Task: estimate the transition-state theory on rev-vdW-DF2//r2SCAN+rVV10 (no better than guessing on published processes) result for the initial uptake of (1-ethyl-1,4-cyclohexadiene)(ethylbenzene)ruthenium after the inhibitor butanethiol (100 Pa; a full layer wherever it stays) on uncovered TiN(100) vs. amorphous Si3N4 functionalized with NH2 at 4.3/nm² and NH at 4.3/nm² (precursor pressure of 10 Pa) (remark: this method missed its lab check on sticking probabilities; first steps on ideal surfaces, not a film's selectivity; one patch of a glass that a learned potential made; the limits are for a further step that takes 1 s or no time; the slab has a lower form; this approach missed its lab check on selectivity; uptake on Si3N4 is rough; uptake on TiN(100) may be too low).
Answer: lower limit of the base-10 logarithm of the rate of uptake on TiN(100) relative to that on Si3N4 at 150 °C -66.5, lower limit of the base-10 logarithm of the rate of uptake on TiN(100) relative to that on Si3N4 at 250 °C -53.5, lower limit of the base-10 logarithm of the rate of uptake on TiN(100) relative to that on Si3N4 at 350 °C -44.7, upper end of the estimated range of log10 of the TiN(100)-to-Si3N4 uptake rate ratio at 150 °C -60.4, upper end of the estimated range of log10 of the TiN(100)-to-Si3N4 uptake rate ratio at 250 °C -49.3 and upper end of the estimated range of log10 of the TiN(100)-to-Si3N4 uptake rate ratio at 350 °C -41.7